First-principles data

HSE06 run on ScGeO (space group P4/nmm), (100) surface, 7.4 Å film finished: near-Fermi-level density of states (DOS, window half-width ≈ 0.2 eV) = 0.239 states/eV per atom
HISS run on Fe3Zr2Si (space group P6_3/mmc, no. 194), (10-10) surface plane, 12.8 Å thick finished: near-Fermi-level density of states (DOS, window half-width ≈ 0.2 eV) = 0.292 states/eV per atom, spin polarization near EF = -5.32 %, largest atomic spin magnetic moment = 3.357 μ_B
r2SCAN run on MnPdTe4, (010) film, about 8 Å thick ({11-20} on the underlying hexagonal axes), with Ni for the outermost Mn (remark: doubtful) finished: near-Fermi-level density of states (DOS, window half-width ≈ 0.2 eV) = 0.519 states/eV per atom
PBEsol run on NbZr2 (space group P4/nmm, no. 129), (001) surface plane, 11.3 Å thick finished: near-Fermi-level density of states (DOS, window half-width ≈ 0.2 eV) = 1.555 states/eV per atom